{"formula": "C32H34N2O2Se2", "sg": "P-1", "xc": "DFT-LDA", "remark": "doubtful: it includes the strain energy of another functional's geometry", "energy of formation [eV/atom]": -0.1}
{"formula": "PdSr2H4", "sg": "I4/mmm", "xc": "hybrid DFT (HSE06)", "energy of formation [eV/atom]": -0.6}